According to LDA on r2SCAN+rVV10 geometries, a freestanding ZrO2 membrane with (110) faces and 4 cation layers, derived from the centrosymmetric Pbcn polymorph (indexed on a 5.0 × 5.6 × 5.2 Å cell, with 2 H2O taken up on each face per 39 Å² cell) (remark: not checked against measurements; the Pbcn crystal isn't quite a minimum; it may have no barrier to the lower form; only metastable) has an energy relative to the bulk monoclinic (P21/c) phase and free H2O at 0 K of 147.2 meV per cation.

According to HSE06 (partly with r2SCAN force constants) + T-matrix and Boltzmann transport, Cu on Ga's site in zinc-blende GaAs (space group F-43m) (charge -2, no free-carrier scattering, 1e20 defects/cm³) (remark: the same calculation in r2SCAN missed its lab check on dopants that give free carriers; the defect's scattering is probably a little low; the change in the bonds probably reaches beyond the atoms calculated) has a mean phonon-defect scattering rate (0.5 THz) of 0.012 ns⁻¹, a mean phonon-defect scattering rate (1 THz) of 0.23 ns⁻¹, a mean phonon-defect scattering rate (1.5 THz) of 2.0 ns⁻¹, a mean phonon-defect scattering rate (2 THz) of 15 ns⁻¹, a mean phonon-defect scattering rate (3 THz) of 30 ns⁻¹ and a mean phonon-defect scattering rate (4 THz) of 1.6 ns⁻¹.